DFT results

Formula & Case & Theory & Remark & E_ads (negative for stable adsorption) [eV] \\
\hline
HCl adsorbed on the clean anatase TiO2(101) surface & molecular adsorbate, areal density 0.86 nm⁻² & r2SCAN+rVV10 & not checked against measurements & -0.59 \\